According to MS-PBEl, the (110) surface of tetragonal AlTaTiW (space group P4mm) (thickness t = 4.6 Å) has an electronic DOS in a window of about ±0.2 eV centered on the Fermi energy of 1.139 states/eV per atom.
At the DFT-r2SCAN level, Cu on the Bi site (CuBi) in trigonal Bi2O6Sr (space group P-31m) (sublattice concentration 1/6) shows an energy of substitution of 3.77 eV.
According to vdW-DF, orthorhombic C2GeNb6Sn (space group Amm2) (remark: doubtful: it includes the strain energy of another functional's geometry) has an E_mix (ref. Nb3SnC and Nb3GeC, both Cmcm) of 11.07 meV atom⁻¹.
According to HISS, the (010) surface of monoclinic Pb3S2Te (space group C2/c) (thickness t = 19.5 Å) has a VBM depth below vacuum of 5.06 eV.